Calculated properties

Q: What does MACE-MPA-0 (machine-learned potential) give for SnGe2Si3N8 [Pm]?
A: The θ<sub>D</sub> from the mean sound velocity is 590.3 K.

Q: What does GGA-PBEsol give for cubic VPtSi [F-43m, no. 216] (cell parameters taken from VRuSi)?
A: The elastic stiffness coefficient c<sub>12</sub> is 215.1 GPa, the elastic stiffness coefficient c<sub>44</sub> is 74.84 GPa, the maximum local spin moment is 0.947 μ_B, the ν (Hill average) is 0.396, the polycrystalline P-wave velocity is 5.518 km s⁻¹ and the transverse sound velocity v<sub>t</sub> of the polycrystalline aggregate is 2.288 km s⁻¹.

Task: estimate the GGA-PBEsol result for trigonal Ge<sub>2</sub>SeTe [P3m1, no. 156] (+1.5% uniaxial strain parallel to [11-20]).
Answer: unit cell dimension a 4.046 Å, lattice parameter c 20.15 Å, theoretical density 6.081 g/cm^3, average nearest-neighbor distance 2.729 Å, minimum distance from Te to its nearest neighbors 2.798 Å and longest center-to-vertex distance in the Te coordination polyhedron 3.113 Å

Task: estimate the GGA-PBE result for monoclinic Cd<sub>6</sub>Hg<sub>2</sub>MgZnTe<sub>10</sub> [Pm, no. 6] ((001)-plane biaxial strain: +1%) (remark: doubtful: the gap is so narrow that the bands may be inverted).
Answer: hole conductivity effective mass (directional harmonic mean) 0.083 m₀

Q: What does GGA-PBEsol give for a sheet of MnFeSSe (-2.4% uniaxial strain in its plane, at right angles to a shortest lattice vector) (remark: doubtful)?
A: The work function φ is 4.46 eV.

Task: estimate the PBE+D3(BJ) result for Zr2Br5Cl3 [P1] (remark: doubtful).
Answer: hole conductivity effective mass (directional harmonic mean) 1.600 m₀

Q: What does r²SCAN give for monoclinic Hf<sub>2</sub>ZrTiSi<sub>4</sub> [Pm, no. 6] ((001)-plane biaxial strain: +3%)?
A: The longest center-to-vertex distance in the Ti coordination polyhedron is 2.846 Å and the lattice strain Δd/d<sub>0</sub> of the (001) planes is -2.310 %.

Q: What does GGA-PBE give for LiAg3O2 [Ibam] (+1% biaxial strain in the (001) plane)?
A: The longest center-to-vertex distance in the O coordination polyhedron is 2.159 Å and the lattice strain Δd/d<sub>0</sub> of the (001) planes is -0.644 %.

Q: What does PET-OMat-S (machine-learned potential) give for tetragonal Cd<sub>2</sub>STe [P-4m2, no. 115] ((110)-plane biaxial strain: +0.5%) (remark: without LO-TO splitting)?
A: The maximum zone-center phonon frequency (no LO-TO splitting) is 220 cm⁻¹.

Task: estimate the GFN1-xTB (tight binding) result for tetragonal Ga<sub>3</sub>AlAs<sub>4</sub> [I-42m, no. 121] (+2% uniaxial strain parallel to [100]) (remark: without LO-TO splitting).
Answer: maximum zone-center phonon frequency (no LO-TO splitting) 317 cm⁻¹

Q: What does GGA-PBEsol give for Co7NiSi8 [R3]?
A: The unit cell dimension a is 6.208 Å, the lattice parameter c is 15.25 Å, the theoretical density is 6.811 g/cm^3, the average nearest-neighbor distance is 2.303 Å, the minimum distance from Co to its nearest neighbors is 2.293 Å and the longest center-to-vertex distance in the Co coordination polyhedron is 2.720 Å.

Task: estimate the GGA-PBEsol result for tetragonal PbGeO<sub>2</sub>Te [I4mm, no. 107].
Answer: density of states N(E) averaged over approximately E<sub>F</sub> ± 0.2 eV 0.434 states/eV per atom